DFT results

Calculations on ScFeC$_2$ (scandium iron carbide) (#194) (temperature: 300) with PET-OMat, anharmonic (SCPH), static frequency at 300 K, on a structure that the potential relaxed and DFT didn't yield a static frequency of the lowest-lying zone-centre optic mode at 300 K by SCPH with a machine-learning interatomic potential of 146 1/cm.
Calculations on AgInS$_2$ (silver indium sulfide) (#166) (temperature: 300) with PET-MAD, anharmonic (SCPH), static frequency at 300 K, on a structure that the potential relaxed and DFT didn't yield a static frequency of the lowest-lying zone-centre optic mode at 300 K by SCPH with a machine-learning interatomic potential of 59 1/cm.